Calculated properties

We ran r2SCAN on a substitutional B impurity at the Ga site paired with a substitutional Zn impurity at the Ga site (B_Ga–Zn_Ga) in wurtzite GaN (P6_3mc, hexagonal) (charge -1, C1 symmetry, local vibrational mode: the 3rd highest of 8) (remark: may lie within the host's longitudinal optical band) and found that its share of the mode's kinetic energy (on the defect's B) is 0.27, its share of the mode's kinetic energy (on an N 1.70 Å from the defect's B) is 0.13, its share of the mode's kinetic energy (on an N 1.68 Å from the defect's B) is 0.10, its share of the mode's kinetic energy (on a nearby N, the higher in share of 2 such) is 0.08, its share of the mode's kinetic energy (on an N 1.60 Å from the defect's B) is 0.07 and its share of the mode's kinetic energy (on a nearby N, the lower in share of 2 such) is 0.03.
When a substitutional Si impurity at the Hf site paired with a substitutional W impurity at the Hf site (Si_Hf–W_Hf) in monoclinic HfO2 (charge +2, C1 symmetry, local vibrational mode: the 2nd highest of 2, mainly a stretch of O-Si) is calculated with r2SCAN, the share of the mode's kinetic energy (on an O 1.66 Å from the defect's Si) is 0.59, the share of the mode's kinetic energy (on the defect's Si) is 0.23 and the share of the mode's kinetic energy (on an O 1.71 Å from the defect's Si) is 0.05.
We ran r2SCAN on C on a lattice site paired with interstitial N (C_Si–N_i) in diamond cubic Si (Fd-3m, cubic) (charge +1, Cs symmetry, local vibrational mode: the 4th highest of 5) and found that its share of the mode's kinetic energy (on the defect's C) is 0.72, its share of the mode's kinetic energy (on a Si 1.69 Å from the defect's N) is 0.06, its share of the mode's kinetic energy (on a Si 2.02 Å from the defect's C, the higher in share of 2 such) is 0.04, its share of the mode's kinetic energy (on a Si 2.02 Å from the defect's C, the lower in share of 2 such) is 0.04, its share of the mode's kinetic energy (on a Si 2.05 Å from the defect's C) is 0.04 and its share of the mode's kinetic energy (on the defect's N) is 0.02.
We ran r2SCAN on a substitutional C impurity at the O site paired with a substitutional Ga impurity at the Al site (C_O–Ga_Al) in alpha-Al2O3 (charge -1, C1 symmetry, local vibrational mode: the only one) and found that its share of the mode's kinetic energy (on the defect's C) is 0.82, its share of the mode's kinetic energy (on an Al 1.88 Å from the defect's C) is 0.07, its share of the mode's kinetic energy (on a Ga 1.85 Å from the defect's C) is 0.03 and its angle of the motion from the c axis (for the defect's C) is 52 degrees.
We ran r2SCAN on Ge on Si's site next to interstitial O in alpha-quartz SiO2 (P3221) (charge +2, C1 symmetry, local vibrational mode: the only one, mainly a stretch of O-O) and found that its share of the mode's kinetic energy (on the defect's O) is 0.50, its share of the mode's kinetic energy (on an O 1.22 Å from the defect's O) is 0.49 and its angle of the motion from the c axis (for the defect's O) is 77 degrees.
When a substitutional Mg impurity at the Zn site paired with an O self-interstitial (Mg_Zn–O_i) in ZnGaInO4 (P2/m, monoclinic) (Ga and Zn ordered in rows, charge +2, C1 symmetry, local vibrational mode: the only one) is calculated with r2SCAN, the share of the mode's kinetic energy (on the defect's O) is 0.58, the share of the mode's kinetic energy (on an O 1.45 Å from the defect's O) is 0.29 and the share of the mode's kinetic energy (on an O 1.50 Å from the defect's O) is 0.12.
When N on a lattice site paired with Si on a lattice site (N_Ge–Si_Ge) in diamond-cubic Ge (at the measured lattice, charge 0, Cs symmetry, local vibrational mode: the 4th highest of 5) is calculated with r2SCAN, the share of the mode's kinetic energy (on the defect's Si) is 0.71, the share of the mode's kinetic energy (on a Ge 2.50 Å from the defect's Si, the higher in share of 2 such) is 0.08, the share of the mode's kinetic energy (on a Ge 2.50 Å from the defect's Si, the lower in share of 2 such) is 0.07, the share of the mode's kinetic energy (on the defect's N) is 0.07, the share of the mode's kinetic energy (on a Ge 2.00 Å from the defect's N) is 0.02 and the angle of the motion from a ⟨110⟩ direction (for the defect's Si) is 3 degrees.
We ran r2SCAN on a substitutional C impurity at the Si site paired with a substitutional P impurity at the Si site (C_Si–P_Si) in beta-Si3N4 (charge +1, Cs symmetry, local vibrational mode: the highest of 5, mainly a stretch of N-C) and found that its share of the mode's kinetic energy (on the defect's C) is 0.52, its share of the mode's kinetic energy (on an N 1.38 Å from the defect's C) is 0.20, its share of the mode's kinetic energy (on an N 1.54 Å from the defect's P) is 0.11, its share of the mode's kinetic energy (on the defect's P) is 0.02, its share of the mode's kinetic energy (on an N 1.41 Å from the defect's C, the higher in share of 2 such) is 0.02 and its share of the mode's kinetic energy (on an N 1.41 Å from the defect's C, the lower in share of 2 such) is 0.02.
We ran r2SCAN on Al on In's site next to C on O's site in bixbyite In2O3 (Ia-3) (charge +4, C1 symmetry, local vibrational mode: the 4th highest of 7 found about its light atoms) (remark: further local modes may be missing) and found that its share of the mode's kinetic energy (on the defect's Al) is 0.40, its share of the mode's kinetic energy (on an O 1.77 Å from the defect's Al, the higher in share of 2 such) is 0.26, its share of the mode's kinetic energy (on an O 1.77 Å from the defect's Al, the lower in share of 2 such) is 0.23, its share of the mode's kinetic energy (on an O 1.75 Å from the defect's Al) is 0.06 and its angle of the motion from a ⟨110⟩ direction (for the defect's Al) is 10 degrees.
We ran r2SCAN on a C self-interstitial paired with interstitial O (C_i–O_i) in 4H-SiC (P6_3mc, hexagonal) (4H polytype, charge +2, Cs symmetry, local vibrational mode: the 3rd highest of 6 found about its light atoms) (remark: further local modes may be missing) and found that its share of the mode's kinetic energy (on the defect's O) is 0.68, its share of the mode's kinetic energy (on a C 1.43 Å from the defect's C) is 0.10, its share of the mode's kinetic energy (on a Si 1.67 Å from the defect's O) is 0.06, its share of the mode's kinetic energy (on the defect's C) is 0.04, its share of the mode's kinetic energy (on a C 1.39 Å from the defect's C) is 0.03 and its angle of the motion from the c axis (for the defect's O) is 8 degrees.
When an O self-interstitial (O_i) in monoclinic Ga2O3 (charge +1, at a 3-fold site of O, C1 symmetry, local vibrational mode: the only one, mainly a stretch of O-O) is calculated with r2SCAN, the share of the mode's kinetic energy (on the defect's O) is 0.50 and the share of the mode's kinetic energy (on an O 1.33 Å from the defect's O) is 0.49.
We ran r2SCAN on Be on a lattice site paired with interstitial H (Be_C–H_i) in C (Fd-3m, cubic) (charge -1, Cs symmetry, local vibrational mode: the highest of 3) and found that its share of the mode's kinetic energy (on the defect's H) is 0.93, its share of the mode's kinetic energy (on the defect's Be) is 0.04 and its angle of the motion from a ⟨111⟩ direction (for the defect's H) is 21 degrees.
When Y on Hf's site next to interstitial H in HfSiO4 (I41/amd) (charge 0, C1 symmetry, local vibrational mode: the highest of 4, mainly a stretch of O-H) is calculated with r2SCAN, the share of the mode's kinetic energy (on the defect's H) is 0.94, the share of the mode's kinetic energy (on an O 0.99 Å from the defect's H) is 0.06 and the angle of the motion from the c axis (for the defect's H) is 86 degrees.
We ran r2SCAN on a W-site vacancy paired with interstitial H (V_W–H_i) in 2H-WSe2 (2H polytype, at the measured lattice, charge -1, C2v symmetry, local vibrational mode: the highest of 3, an asymmetric W-H-W stretch) (remark: the ground state's spin is unsure; may depend on the cell's size and k-points) and found that its share of the mode's kinetic energy (on the defect's H) is 1 and its angle of the motion from the c axis (for the defect's H) is 90 degrees.
We ran r2SCAN on a substitutional Ga impurity at the Si site paired with interstitial H (Ga_Si–H_i) in zinc-blende SiGe (an ordered alloy, charge 0, Cs symmetry, local vibrational mode: the 2nd highest of 4 found about its light atoms, in a phonon gap) (remark: less sure, as it changed much in a smaller cell) and found that its share of the mode's kinetic energy (on the defect's H) is 0.29, its share of the mode's kinetic energy (on a nearby Si, the highest in share of 3 such) is 0.11, its share of the mode's kinetic energy (on a nearby Si, the 2nd highest in share of 3 such) is 0.08, its share of the mode's kinetic energy (on a Ge 1.56 Å from the defect's H) is 0.08, its share of the mode's kinetic energy (on a nearby Si, the 3rd highest in share of 3 such) is 0.08 and its share of the mode's kinetic energy (on a Ga 1.69 Å from the defect's H) is 0.08.